baddeleyite (zirconium(IV) oxide), Ir on the Zr site, charge +1, spin 1, about C1 symmetry, nucleus: Zr with 7 O at 2.04 to 2.39 Å, 3.37 Å from the atom with the most spin
functional: DFT-HSE06
remark: hardly checked against measurements for such a metal; the ground state is unsure; the isotropic part is numerically unsure by about 3 MHz; the isotropic part lacks core polarization
isotropic ⁹¹Zr hyperfine coupling a: -8.49 MHz